First-principles data

Within harmonic transition-state theory on RPBE//rev-vdW-DF2, the reaction RuI2* → RuI* + I* on Ru(0001) (remark: a pose with a barely broken bond is lower) is found to have a log₁₀(k_−1/s⁻¹), reverse step, per site with θ = 1 for each reacting adsorbate, T = 300 °C of 10.9.
Within harmonic transition-state theory on rev-vdW-DF2, TiBr4* + AlI3* -> AlBrI3* + TiBr3* on γ-TiAl(110) with Al termination (remark: this method missed its lab check on barriers; no saddle, as the path falls straight to the products; a reactant or product has no intact minimum) is found to have a log₁₀(k_−1/s⁻¹), reverse step, per site with θ = 1 for each reacting adsorbate, T = 300 °C of 3.5.
the Ta(CH3)3Cl2 + Al(CH3)2Cl → Ta(CH3)3Cl + Al(CH3)2Cl2 reaction with all species adsorbed on Al-terminated Al3Ta(110) was studied in harmonic transition-state theory on rev-vdW-DF2 (remark: this method missed its lab check on barriers; only an estimate, as no saddle converged; further bonds break past the saddle), where its log₁₀(k_−1/s⁻¹), reverse step, per site with θ = 1 for each reacting adsorbate, T = 300 °C equals -7.6.
Within harmonic transition-state theory on RPBE//rev-vdW-DF2, the reaction Si2H6* → 2 SiH3* on Mo(110) precovered with 10.7 F per nm² (1.12 nm² cell) (remark: the layer rearranges into a higher form than its reference, and a lower one may exist; an adsorbed state may be short-lived; the layer has a lower arrangement that the search missed; only an estimate, as no saddle converged; further bonds break past the saddle) is found to have a log₁₀(k_−1/s⁻¹), reverse step, per site with θ = 1 for each reacting adsorbate, T = 300 °C of -20.6.